With HSEsol, we obtain for rhombohedral Al2B3As5 [R3m] a theoretical smallest direct gap of 1.365 eV.